Simulation summary

Crystal & Case & Method & Remark & Result \\
\hline
the gas-phase dissociative ionization e⁻ + SiMe2(NCO) → SiMe2⁺ + NCO + 2 e⁻ & - & ωB97M-V//ωB97X-D3(BJ) & not checked against measurements & thermochemical threshold energy at 0 K 11.69 eV \\
atomic N adsorbed on fluorinated monoclinic ZrO2(-111), with 18.0 F per nm² & adsorbate density 0.75 nm^-2 & r²SCAN+rVV10 & distant slab atoms move, so it may depend on the cell's size; the surface is metastable, as it has a lower form; a bond of the surface opens & shortest bond from adsorbate N to surface Zr 2.17 Å; shortest bond from adsorbate N to surface O 1.34 Å \\